Computed values

orthorhombic Ni2NbSi (space group Pmn21, orthorhombic) by r2SCAN meta-GGA -> E_form -0.55 eV atom⁻¹
orthorhombic Cr2RuS5 (space group Pmn21, orthorhombic) by r2SCAN+rVV10 -> E_form -0.86 eV atom⁻¹
rhombohedral ScMgNi5 (space group R-3m, rhombohedral) by r2SCAN meta-GGA -> E_form -0.31 eV atom⁻¹
monoclinic Y2PtGe (space group P21/m, monoclinic) by r2SCAN meta-GGA -> E_form -1.20 eV atom⁻¹